Simulation summary

- Al₂Cs₅CuNi₂O₁₀ [P1, #1]: hybrid DFT (HSE06) E_f -1.70 eV per atom
- GeHf₃O₁₆Zr₄ [P-4, #81]: hybrid DFT (HSE06) E_f -3.35 eV per atom